Simulation summary

## CdZnSn$_{4}$O$_{10}$ (space group Amm2, no. 38), fixed MgZnSn$_{4}$O$_{10}$ cell
PBEsol+U results
calculated minimum vertical band gap: 1.060 eV